Simulation summary

crystal & system & method & remark & ⁶⁷Zn quadrupolar coupling constant C_Q [MHz] & electric field gradient asymmetry parameter \\
\hline
amorphous gallium zinc oxide with an atomic Ga:Zn ratio of 1:5 & Zn atom (bonded to 4 O; 2.78 Å from the defect) at interstitial H (charge -1; as H on metal; nearest metals Zn at 1.8 Å, Zn at 1.8 Å, Zn at 2.6 Å, Zn at 2.8 Å and Zn at 2.8 Å) & r²SCAN & such values missed their lab check; a learned potential made the glass; usually not the lowest form at this charge & -15.0 & 0.69 \\